TiN(001)/amorphous Al2O3/TiN(001), interstitial O (1.9 Å into the amorphous Al2O3 from the electrode's outer plane; nearest its centre are O at 0.0 Å, Al at 1.9 Å and Al at 1.9 Å) in a stack by PBEsol on r2SCAN geometries (remark: atoms' shifts narrowly missed their lab check; one small model of the interface; the stack has a lower, rebuilt form; includes a wider rearrangement of the stack) -> initial-state Al 2p binding-energy shift caused by the defect (one atom 1.9 Å from the defect's centre, the lower in value of 2 sorts there) -0.53 eV, initial-state Al 2p binding-energy shift caused by the defect (one atom 1.9 Å from the defect's centre, the higher in value of 2 sorts there) -0.34 eV, initial-state Ti 2p binding-energy shift caused by the defect (one atom 2.0 Å from the defect's centre) 0.25 eV, initial-state O 1s binding-energy shift caused by the defect (one atom 2.5 Å from the defect's centre) -0.20 eV, initial-state O 1s binding-energy shift caused by the defect (one atom 2.6 Å from the defect's centre) -0.19 eV, initial-state N 1s binding-energy shift caused by the defect (mean over 2 atoms 2.7 Å from the defect's centre) -0.05 eV
all-amorphous Al2O3-on-InGa3Zn2O8 stack, O vacancy with added N (charge +5; 5.0 Å into the amorphous Al2O3 from the interface; nearest its centre are N at 0.0 Å, O at 1.2 Å and O at 1.3 Å) in a stack by PBEsol on HSE06 geometries (remark: atoms' shifts narrowly missed their lab check; one small model of the interface; includes a wider rearrangement of the stack; atoms move off their sites) -> initial-state Al 2p binding-energy shift caused by the defect (one atom 3.4 Å from the defect's centre) 1.24 eV, initial-state O 1s binding-energy shift caused by the defect (one atom 3.6 Å from the defect's centre, the lower in value of 2 sorts there) 1.16 eV, initial-state O 1s binding-energy shift caused by the defect (one atom 3.6 Å from the defect's centre, the higher in value of 2 sorts there) 2.04 eV, initial-state Al 2p binding-energy shift caused by the defect (one atom 3.6 Å from the defect's centre) 1.52 eV